DFT results

With LDA, we obtain for a (101)-oriented surface of Ir1 Zr2 (space group No. 140) (4.3 Å thick film) a density of states N(E) averaged over approximately EF ± 0.2 eV of 1.319 states/eV per atom.